DFT results

Q: What does PBEsol give for N1 Sc2 Zr1 (Immm, no. 71)?
A: The density of states N(E) averaged over approximately EF ± 0.2 eV is 0.905 states/eV per atom and the average Fermi velocity is 2.795 10⁵ m/s.

Task: estimate the PBEsol result for TaRu3Ga2 (P4/mmm) (remark: doubtful).
Answer: density of states N(E) averaged over approximately EF ± 0.2 eV 0.355 states/eV per atom